Q: What does RPBE give for CsKNa2Se2 in P-4m2 (remark: doubtful: it includes the strain energy of another functional's geometry)?
A: The energy of mixing from KNaSe and CsNaSe in the F-43m structure is 8.765 meV/atom.